formula & symmetry & theory & remark & formation energy [eV per atom] \\
\hline
Ti2SiSb3 & P-4m2 & HSE06 & doubtful: it includes the strain energy of another functional's geometry & -0.42 \\
TiSnTe4 & I-4 & LDA & doubtful: it includes the strain energy of another functional's geometry & -0.13 \\
FeAsS4 & C2/m & MS-PBEl & not the ground state; doubtful: it includes the strain energy of another functional's geometry & -0.16 \\
LuC3O6H3 & R3m & LDA & - & -1.64 \\
Ca3S2BrCl & Cm & PET-OMat-S (machine-learned potential) & - & -2.21 \\
Pt2Nb & I4/mmm & RPA@r2SCAN & - & -0.73 \\
TiZrNb2N4 & P3m1 & PBEsol & - & -1.56 \\
Zn2La3 & I4/mmm & optB88-vdW & doubtful: it includes the strain energy of another functional's geometry & -0.28 \\
Al2Cu2PtIrHf2 & P-4m2 & r2SCAN+SOC & doubtful: it includes the strain energy of another functional's geometry & -0.76 \\
In3AuP4 & I-42m & r²SCAN & - & -0.12 \\
AuRhLa2C & P4/mmm & vdW-DF2 & - & -0.75 \\
Ru2MoNb3 & P4/mmm & PET-OMat-S (machine-learned potential) & - & -0.18 \\
Sc2AsPO6 & R3m & MACE-MPA-0 (machine-learned potential) & - & -2.61 \\
SiSbH & R3m & PBEsol+D3(BJ) & doubtful: it includes the strain energy of another functional's geometry & 0.22 \\
Al6Pt4RhCo & I4/mmm & BEEF-vdW & - & -0.87 \\
PtNb2S4Se2 & P3m1 & r2SCAN+rVV10 & - & -0.93 \\